Zn_6/1T-PtSe2 (monolayer), unreacted adsorbed state by HSE06+D3(BJ)//r2SCAN+rVV10 (remark: the same calculation in r2SCAN+rVV10 missed its lab check; a larger cell may hold a lower, longer shape; the program warned about an electronic state; the flat form isn't level) -> flat-lying to heaped or upright conversion energy 0.30 eV
Zn_4 on F-terminated TiN(111), F filling every site of the next N layer, unreacted adsorbed state by RPBE (remark: the same calculation in r2SCAN+rVV10 missed its lab check; an idealized termination) -> flat-lying to heaped or upright conversion energy -0.32 eV
5-atom Al cluster on bare CoSi2(111), ending in a Si-Co-Si trilayer, unreacted adsorbed state by r2SCAN+rVV10 (remark: this method missed its lab check; the flat form isn't level) -> flat-lying to heaped or upright conversion energy 1.30 eV
Zn_4 adsorbed on pristine rutile TiO2(110), unreacted adsorbed state by r2SCAN+rVV10 (remark: this method missed its lab check; depends on the slab's thickness; the flat form isn't level) -> flat-lying to heaped or upright conversion energy 0.63 eV
supported Pd_5 cluster on a single layer of MoTe2, unreacted adsorbed state by r2SCAN+rVV10 (remark: this method missed its lab check) -> flat-lying to heaped or upright conversion energy -0.07 eV